DFT results

gas-phase reaction e + LaCl<sub>2</sub>(NCO) → LaCl(NCO) + Cl⁺ + 2e by ωB97M-V//ωB97X-D3(BJ) (remark: not checked against measurements) => thermodynamic threshold (T = 0 K) 18.40 eV
gas-phase dissociative electron attachment e⁻ + TiCl2(OtBu) → TiCl(OtBu) + Cl⁻ by r²SCAN-D4//ωB97X-D3(BJ) (remark: not checked against measurements) => thermodynamic threshold (T = 0 K) 1.34 eV
Cu⁻ production from gas-phase CuO by electron attachment with O atom loss by r²SCAN-D4//ωB97X-D3(BJ) (remark: not checked against measurements) => thermodynamic threshold (T = 0 K) 1.92 eV
SbF + O⁻ channel of DEA to gaseous SbOF by B2GP-PLYP-D3(BJ)//ωB97X-D3(BJ) (remark: not checked against measurements) => thermodynamic threshold (T = 0 K) 3.38 eV
the gas-phase dissociative electron attachment e⁻ + SnMe3Ph → SnMe3⁻ + Ph by ωB97M-V//ωB97X-D3(BJ) (remark: not checked against measurements) => thermodynamic threshold (T = 0 K) 1.87 eV
gas-phase reaction e + HfCl<sub>3</sub>(NSi<sub>2</sub>H<sub>6</sub>) → HfCl<sub>2</sub>(NSi<sub>2</sub>H<sub>6</sub>)⁺ + Cl + 2e with rearrangement of the fragment ion by PBE0-D3(BJ)//ωB97X-D3(BJ) (remark: not checked against measurements) => thermodynamic threshold (T = 0 K) 11.49 eV
the gas-phase ion-pair formation e⁻ + SiMe2(OEt) → SiMe2⁻ + OEt⁺ (rearranged) + e⁻ by ωB97M-V//ωB97X-D3(BJ) (remark: not checked against measurements) => thermodynamic threshold (T = 0 K) 9.53 eV
gas-phase ion-pair formation e⁻ + SiCl(NHMe) → Si(NHMe)⁺ + Cl⁻ + e⁻ by CCSD(T)//ωB97X-D3(BJ) (remark: not checked against measurements) => thermodynamic threshold (T = 0 K) 7.58 eV
the gas-phase ion-pair formation e⁻ + MoI → Mo⁺ + I⁻ + e⁻ by CCSD(T)//ωB97X-D3(BJ) (remark: not checked against measurements) => thermodynamic threshold (T = 0 K) 6.67 eV
gas-phase electron-impact dissociative ionization e + RuCl(NH2) → Ru(NH2)⁺ + Cl + 2e by B2GP-PLYP-D3(BJ)//ωB97X-D3(BJ) (remark: not checked against measurements) => thermodynamic threshold (T = 0 K) 11.33 eV
the gas-phase ion-pair formation e⁻ + PdCp(NH2) → PdCp⁺ + NH2⁻ + e⁻ by r²SCAN-D4//ωB97X-D3(BJ) (remark: not checked against measurements) => thermodynamic threshold (T = 0 K) 8.66 eV
gas-phase dissociative ionization e⁻ + SiCl3(dmp) → SiCl2(dmp) + Cl⁺ + 2 e⁻, dmp: 3-dimethylaminopropyl by ωB97M-V//ωB97X-D3(BJ) (remark: not checked against measurements) => thermodynamic threshold (T = 0 K) 17.59 eV
gas-phase dissociative electron attachment e⁻ + MgCl(SMe) → Mg(SMe)⁻ + Cl by PBE0-D3(BJ)//ωB97X-D3(BJ) (remark: not checked against measurements) => thermodynamic threshold (T = 0 K) 3.31 eV
gas-phase dissociative ionization e⁻ + BCpCl2 → BCl2⁺ + Cp + 2 e⁻ by CCSD(T)//ωB97X-D3(BJ) (remark: not checked against measurements) => thermodynamic threshold (T = 0 K) 11.03 eV
reaction CHF<sub>2</sub>CF<sub>2</sub>(g) + e⁻ → C<sub>2</sub>HF<sub>3</sub>⁺(g) + F(g) + 2e⁻, parent molecule: 1,1,2,2-tetrafluoroethyl radical by ωB97M-V//ωB97X-D3(BJ) (remark: not checked against measurements) => thermodynamic threshold (T = 0 K) 12.35 eV
the gas-phase dissociative electron attachment e⁻ + TiOI → TiI + O⁻ by PBE0-D3(BJ)//ωB97X-D3(BJ) (remark: not checked against measurements) => thermodynamic threshold (T = 0 K) 5.45 eV
the gas-phase ion-pair formation e⁻ + InH2(NH3) → InH(NH3)⁺ + H⁻ + e⁻ by CCSD(T)//ωB97X-D3(BJ) (remark: not checked against measurements) => thermodynamic threshold (T = 0 K) 7.86 eV
the gas-phase ion-pair formation e⁻ + AlCl(NEtMe) → Al(NEtMe)⁺ + Cl⁻ + e⁻ by r²SCAN-D4//ωB97X-D3(BJ) (remark: not checked against measurements) => thermodynamic threshold (T = 0 K) 7.68 eV
the gas-phase dissociative electron attachment e⁻ + MoCl5(NHMe2) → MoCl4(NHMe2) + Cl⁻ by PBE0-D3(BJ)//ωB97X-D3(BJ) (remark: not checked against measurements) => thermodynamic threshold (T = 0 K) -1.73 eV
gas-phase ion-pair formation e⁻ + InMe(OAc) → In(OAc)⁺ + CH3⁻ + e⁻ by CCSD(T)//ωB97X-D3(BJ) (remark: not checked against measurements) => thermodynamic threshold (T = 0 K) 9.48 eV
gas-phase dissociative ionization e⁻ + Re(O)Me → ReO⁺ + CH3 + 2 e⁻ by CCSD(T)//ωB97X-D3(BJ) (remark: not checked against measurements; some of this molecule's thresholds have a large triples correction; a ground state's spin is unsure) => thermodynamic threshold (T = 0 K) 11.69 eV
gas-phase dissociative ionization e⁻ + InMe2(OSiH3) → InMe2 + SiH3O⁺ (rearranged) + 2 e⁻ by PBE0-D3(BJ)//ωB97X-D3(BJ) (remark: not checked against measurements) => thermodynamic threshold (T = 0 K) 10.40 eV
gas-phase dissociative ionization e⁻ + WMe5 → WMe4⁺ + CH3 + 2 e⁻ by r²SCAN-D4//ωB97X-D3(BJ) (remark: not checked against measurements) => thermodynamic threshold (T = 0 K) 8.06 eV
loss of a neutral Hf atom on electron ionization of gaseous Hf(SH) to leave SH⁺ and 2 free electrons by B2GP-PLYP-D3(BJ)//ωB97X-D3(BJ) (remark: not checked against measurements; spin-contaminated; an atom's spin-orbit lowering may be too small; the neutral has a lower form) => thermodynamic threshold (T = 0 K) 14.09 eV
Cl-loss channel forming Ga(OH)<sub>2</sub>⁻ in DEA to gaseous GaCl(OH)<sub>2</sub> by B2GP-PLYP-D3(BJ)//ωB97X-D3(BJ) (remark: not checked against measurements) => thermodynamic threshold (T = 0 K) 2.24 eV
gas-phase reaction e + As(O)H<sub>2</sub> → As(O)H⁺ + H + 2e with rearrangement of the fragment ion by B2GP-PLYP-D3(BJ)//ωB97X-D3(BJ) (remark: not checked against measurements) => thermodynamic threshold (T = 0 K) 9.59 eV
gas-phase dissociative ionization e⁻ + RhCp(CO)(N2) → RhCp(CO)⁺ + N2 + 2 e⁻ by r²SCAN-D4//ωB97X-D3(BJ) (remark: not checked against measurements) => thermodynamic threshold (T = 0 K) 8.13 eV
electron-induced dipolar dissociation of gaseous WO<sub>2</sub>(NH<sub>2</sub>)<sub>2</sub> into WO<sub>2</sub>(NH<sub>2</sub>)⁺ and NH<sub>2</sub>⁻ by B2GP-PLYP-D3(BJ)//ωB97X-D3(BJ) (remark: not checked against measurements) => thermodynamic threshold (T = 0 K) 12.17 eV
gas-phase ion-pair formation e⁻ + Mo(tBu)F5 → MoF5⁻ + tBu⁺ + e⁻ by r²SCAN-D4//ωB97X-D3(BJ) (remark: not checked against measurements) => thermodynamic threshold (T = 0 K) 4.99 eV
gas-phase reaction e + AgCl(NH<sub>3</sub>) → Ag(NH<sub>3</sub>) + Cl⁺ + 2e by ωB97M-V//ωB97X-D3(BJ) (remark: not checked against measurements) => thermodynamic threshold (T = 0 K) 17.27 eV
gas-phase ion-pair formation e⁻ + SnH2(NH2) → SnH2⁺ (as loosely held pieces) + NH2⁻ + e⁻ by B2GP-PLYP-D3(BJ)//ωB97X-D3(BJ) (remark: not checked against measurements) => thermodynamic threshold (T = 0 K) 9.03 eV
gas-phase dissociative ionization e⁻ + RuCpCl(CO)2 → RuCp(CO)2⁺ + Cl + 2 e⁻ by ωB97M-V//ωB97X-D3(BJ) (remark: not checked against measurements) => thermodynamic threshold (T = 0 K) 10.15 eV